According to DFT-HSE06, a P-site vacancy close to the HfO₂/InP(001) interface (In-terminated substrate) (8.0 Å into the InP from interface 1, the upper cation-terminated (001) face of InP against HfO2, at a site bonded to 4 In) (remark: one site in one model; a metastable level; not converged with the cell's size; this method missed its lab check; includes rebonding) has a vertical CTL from q = +1 to q = 0 with respect to the InP VBM of 1.66 eV, a relaxation energy after the vertical transition from charge +1 to 0 of 0.49 eV, a vertical CTL from q = 0 to q = +1 with respect to the InP VBM of 0.72 eV, a relaxation energy after the vertical transition from charge 0 to +1 of 0.46 eV and a ΔQ (+1/0) of 9.8 amu^½ Å.